Computed values

When an isolated sheet of antimony(III) sulfide (C2/m) (2 layers) is calculated with LDA, the cleavage energy is 0.18 J/m^2.